an O vacancy near the interface of amorphous Al2O3 on amorphous InGaZn4O7, 0.2 Å into the amorphous InGaZn4O7 from interface 2 by HSE (remark: one site in one model; shallow levels aren't counted; a lower structure may be missing) → stable charge with the Fermi level at the VBM of amorphous InGaZn4O7 2 e, stable charge with the Fermi level at the CBM of amorphous InGaZn4O7 0.00 e